Calculated properties

L12 CrPd3 (#221) by PBEsol -> density of states within about 0.4 eV of the Fermi level 1.145 states/eV per atom, largest spin moment on one atom 3.025 μB
tetragonal La2ZnIn (#123) by PBEsol -> elastic Debye temperature 199.6 K
monoclinic ordered Cd0.6Hg0.4Se0.4Te0.6(010) slab (#8), 6.7 Å slab by SCAN+rVV10 -> ionization potential 5.44 eV
monoclinic Ti2NbGe (#11) by HSE06 -> density of states within about 0.4 eV of the Fermi level 0.523 states/eV per atom, energy of mixing from Ti3Ge and Nb3Ge in the Cmcm structure 14.14 meV/atom